First-principles data

reduced-density amorphous InGaZnO<sub>4</sub> (ρ = 4.75 g cm⁻³), O atom (bonded to 1 Ga and 2 Zn at 1.83 to 1.99 Å), quenched, defect-free, sample ID 8 by HSE06 on r2SCAN geometries (remark: such values missed their lab check; a learned potential made the glass; the sign means little, as η is near 1) → oxygen-17 quadrupolar coupling C_Q 5.12 MHz